Calculated properties

1. defect chalcopyrite zinc gallium telluride, self-trapped electron polaron: r²SCAN+rVV10 (remark: no self-trapped carrier was found) trapping energy 0.00 eV
2. CFN$_{2}$Y (space group P2$_{1}$/m), H at an interstitial site (H$_{i}$): r²SCAN with HSE06 band edges zero phonon line (hole capture at charge -1) 2.32 eV, relaxation energy (hole capture at charge -1) 1.60 eV